Simulation summary

Compound  Symmetry  System  Theory  Result
SrCa3Rh4Sn4  I4mm  -  PBEsol+DMFT  largest lasting moment of a d shell in the paramagnet 0.082 μB; largest instantaneous moment of a d shell 1.125 μB; mass enhancement of the quasiparticles 1.069
NiPt  P4/mmm  on the lattice of RuPt  PBEsol+DMFT  largest lasting moment of a d shell in the paramagnet 0.452 μB; largest instantaneous moment of a d shell 1.077 μB; mass enhancement of the quasiparticles 1.891
Mn2Fe2Ni  I4mm  -0.5% strain applied along the [001] axis  PBEsol+DMFT  largest lasting moment of a d shell in the paramagnet 3.603 μB; largest instantaneous moment of a d shell 3.743 μB
TiPt3S3Se5  Pm  -  PBEsol+DMFT  largest lasting moment of a d shell in the paramagnet 0.053 μB; largest instantaneous moment of a d shell 1.457 μB
TiCo4Pt  F-43m  -  PBEsol+DMFT  largest lasting moment of a d shell in the paramagnet 0.708 μB; largest instantaneous moment of a d shell 1.610 μB; mass enhancement of the quasiparticles 2.031
CaRhP  I4_1md  -  PBEsol+DMFT  largest lasting moment of a d shell in the paramagnet 0.051 μB; largest instantaneous moment of a d shell 1.104 μB; mass enhancement of the quasiparticles 1.071
LaMnSbO6  P312  (10-10) in-plane biaxial strain of -2%  PBEsol+DMFT  largest lasting moment of a d shell in the paramagnet 2.961 μB; largest instantaneous moment of a d shell 3.160 μB
RhIn6  P4/mmm  -  PBEsol+DMFT  largest lasting moment of a d shell in the paramagnet 0.039 μB; largest instantaneous moment of a d shell 1.122 μB; mass enhancement of the quasiparticles 1.027
C54 TiGe2  -  -1% strain applied along the [001] axis  PBEsol+DMFT  largest lasting moment of a d shell in the paramagnet 0.056 μB; largest instantaneous moment of a d shell 1.635 μB; mass enhancement of the quasiparticles 1.111
ZrTiPt2Si2  P-4m2  -  PBEsol+DMFT  largest lasting moment of a d shell in the paramagnet 0.064 μB; largest instantaneous moment of a d shell 1.566 μB
Zr2VMo2  R-3m  -  PBEsol+DMFT  largest lasting moment of a d shell in the paramagnet 0.373 μB; largest instantaneous moment of a d shell 1.967 μB; mass enhancement of the quasiparticles 1.158
LiNbO3-type ZnTiO3  R3c  -3% uniaxial strain along [0001]  PBEsol+DMFT  largest lasting moment of a d shell in the paramagnet 0.031 μB; largest instantaneous moment of a d shell 1.166 μB